Calculations on Ru2AgCuNi2 in Pm with PET-OMat-S (machine-learned potential) yield a volume of 13.3 Å³/atom.
Calculations on As_Se in ordered Mg0.5Cd0.5Se in #115 (1 in 16) with PBEsol+SOC yield a net spin magnetization integrated over the cell of 0.975 μ_B, a maximum atom-resolved spin moment of 0.217 μ_B and a largest orbital moment magnitude on any atom of 0.051 μ_B.
Calculations on O5 P1 Pd1 Sr1 in #15 with HISS (remark: doubtful: a missing or small moment may come from starting with too little spin, or none) yield an electronic DOS in a window of about ±0.4 eV centered on the Fermi energy of 0.060 states/eV per atom.
With MACE-MPA-0 (machine-learned potential), we obtain for a Co1 Ni2 Si6(100) slab in #12 (5.7 Å film) a γ_surf of 1.37 J m-2.